DFT results

DFT (r2SCAN) gives Ba₂N₂At(010) (#15) (8.8 Å thick) a valence band maximum below the vacuum level of 2.3 eV.
BEEF-vdW gives Zn₃MgSeTe₃(010) (#8) (8.5 Å thick) a valence band maximum below the vacuum level of 5.7 eV.
TASK gives β-OsP₄(001) (18.7 Å thick) a valence band maximum below the vacuum level of 5.2 eV.
DFT (PBEsol) gives CuBO₂(110) (#122) (12.2 Å thick) a valence band maximum below the vacuum level of 4.8 eV.
DFT (r2SCAN) gives the (110) surface of Cs2LiFeCl6 (Fm-3m) (7.1 Å film) (remark: not the ground state) a valence band maximum below the vacuum level of 6.9 eV.
DFT (r2SCAN) gives the (010) surface of HgZn2SSe2 (Cm) (6.0 Å film) a valence band maximum below the vacuum level of 5.9 eV.
HSEsol gives IrLaSbO₆(11-20) (#149) (5.3 Å thick) (remark: doubtful: this k-mesh is coarse for a metal) a valence band maximum below the vacuum level of 6.6 eV.
DFT (r2SCAN) gives Hg₄MgSeTe₄(010) (#44) (6.8 Å thick) a valence band maximum below the vacuum level of 5.0 eV.